Calculations on a neutral Sc-on-In antisite in YSc₂InN₄ [I4̄m2] (relative to the pure elements, supercell of 32 atoms) with PBEsol yield a formation energy of -4.50 eV.